Calculated properties

r2SCAN shifted to the HSE06 gap run on Ba₂Zn₂O₂TeSe (P3m1, no. 156) finished: refractive index at 589 nm (across c) = 2.50, refractive index at 589 nm (along c) = 2.21
r2SCAN+rVV10 shifted to the HSE06 gap run on CuPt-ordered InAs₀.₅P₀.₅ finished: refractive index at 589 nm (across c) = 3.61, refractive index at 589 nm (along c) = 3.60
r2SCAN+rVV10 shifted to the HSE06 gap run on C₇H₇CoNO₆ (C2/c, no. 15) finished: refractive index at 589 nm (perpendicular to the ab plane) = 1.51, refractive index at 589 nm (along b) = 1.86, refractive index at 589 nm (along a) = 1.88
r2SCAN+rVV10 shifted to the HSE06 gap run on Tl₂PrBiS₄ (P2/m, no. 10) finished: refractive index at 589 nm (at 13° from a) = 3.49, refractive index at 589 nm (at 31° from c) = 3.63, refractive index at 589 nm (along b) = 3.64
r2SCAN shifted to the HSE06 gap run on CsAcNb₂O₇ (P4/mmm, no. 123) finished: refractive index at 589 nm (across c) = 2.06, refractive index at 589 nm (along c) = 2.09
r2SCAN shifted to the HSE06 gap run on Sr₇H₁₂Cl₂ (P-6, no. 174) finished: refractive index at 589 nm (across c) = 1.92, refractive index at 589 nm (along c) = 1.90
r2SCAN shifted to the HSE06 gap run on Li3HfV2S6 (C2/m) finished: refractive index at 589 nm (along b) = 2.23, refractive index at 589 nm (nearly perpendicular to the ab plane) = 2.59, refractive index at 589 nm (at 8° from a) = 3.04
r2SCAN+rVV10 shifted to the HSE06 gap run on Cs₂NpI₅Br (I4mm, no. 107) finished: refractive index at 589 nm (across c) = 2.18, refractive index at 589 nm (along c) = 2.16